Simulation summary

Within ωB97M-V/SMD//B3LYP-D4 with no outer waters, [Ru(NO3)2(H2O)4] (solvent: water) (octahedral, singlet, ligand bound by 2 O; ligand, in any protonation state: nitrate) is found to have a Wiberg bond order between ruthenium and the coordinating oxygen of the ligand of 0.34, a lowest Wiberg index between ruthenium and an aqua ligand of 0.28 and a maximum ruthenium–water bond order (Wiberg) of 0.30.